With DFT-HSE06, we obtain for O_i point defect near the interface of a-HfO2 on a-Al2O3 (interface 1, depth 1.8 Å into a-HfO2, CN(Al) = 2 and CN(O) = 1 for charge +2, CN(Al) = 4 for charge -2) (remark: one site in one model; a metastable level; not converged with the cell's size; its depth differs with its charge; this method missed its lab check) an Et − Ev (-1/-2), a-HfO2 of 1.26 eV, a depth of the (-1/-2) defect level below the conduction band edge of amorphous HfO2 of 4.29 eV, an Et − Ev (-1/-2), a-Al2O3 of 1.40 eV and a depth of the (-1/-2) defect level below the conduction band edge of amorphous Al2O3 of 4.03 eV.
Calculations on Ta replacing Hf near the interface of an amorphous HfO2 layer on amorphous SiO2 (at a depth of 0.1 Å in amorphous HfO2 from interface 2, 7-fold coordinated by O) with HISS (remark: one site in one model; includes a wider rearrangement of the stack; the same calculation in HSE06 missed its lab check) yield an Et − Ev (+1/-1), a-HfO2 of 4.82 eV.